Computed values

Within EAM (force field), PtCoPd [P3m1] is found to have a VRH shear modulus G of 70.16 GPa, a Young's modulus E in the Hill approximation of 191.7 GPa, a C11 of 356.4 GPa, a C12 of 198.7 GPa, a C13 of 171.5 GPa and a C33 of 356.9 GPa.

Within PBE+D3(BJ), HgCdSTe [P3m1] (remark: doubtful) is found to have a VRH shear modulus G of 9.67 GPa, a Young's modulus E in the Hill approximation of 27.06 GPa, a C11 of 57.50 GPa, a C12 of 41.36 GPa, a C13 of 32.56 GPa and a C33 of 78.81 GPa.

NbTaP2 [P1] was studied in PET-OMat-S (machine-learned potential), where its VRH shear modulus G equals 111.8 GPa, its Young's modulus E in the Hill approximation equals 282.3 GPa, its maximum zone-centre phonon frequency ω_max of the modelled cell equals 401.2 1/cm and its energy relative to the C2 ordering equals 0.251 meV per atom.

CdSc [Pm-3m] (in the ScPt lattice) was studied in SevenNet-l3i5 (machine-learned potential), where its VRH shear modulus G equals 33.75 GPa, its Young's modulus E in the Hill approximation equals 94.98 GPa, its C11 equals 184.8 GPa, its C12 equals 163.4 GPa, its C44 equals 69.27 GPa and its Poisson's ratio (Hill) equals 0.407.

4H-zinc sulfide (P63mc before relaxation) was studied in MACE-MPA-0 (machine-learned potential), where its VRH shear modulus G equals 30.82 GPa, its Young's modulus E in the Hill approximation equals 80.56 GPa and its total energy with respect to the R3m structure equals -0.93 meV per atom. Experimentally, ZnS (zincblende, F-43m) has a Young's modulus of 75 GPa. Experimentally, ZnS (β, F-43m) has a shear modulus of 31.2 GPa.

Within GGA-PBEsol, B3 zinc oxide is found to have a VRH shear modulus G of 39.65 GPa, a Young's modulus E in the Hill approximation of 109.0 GPa, a C11 of 170.7 GPa, a C12 of 132.5 GPa and a C44 of 64.35 GPa. Experiment gives ZnO (P63mc) a Young's modulus of 123.5 GPa (polycrystal, 298 K). Experiment gives ZnO (wurtzite, P63mc) a shear modulus of 46 GPa (Voigt average from measured single-crystal stiffnesses).

Within MACE-MPA-0 (machine-learned potential), NbTaLiNaO6 [R3] is found to have a VRH shear modulus G of 56.17 GPa, a Young's modulus E in the Hill approximation of 139.7 GPa, a C11 of 171.0 GPa, a C12 of 39.89 GPa, a C13 of 52.09 GPa and a C33 of 190.1 GPa.

B1 germanium carbide was studied in CHGNet 0.3.0 (machine-learned potential), where its VRH shear modulus G equals 91.72 GPa, its Young's modulus E in the Hill approximation equals 248.6 GPa, its C11 equals 358.4 GPa, its C12 equals 249.4 GPa, its C44 equals 130.0 GPa and its Poisson's ratio (Hill) equals 0.355.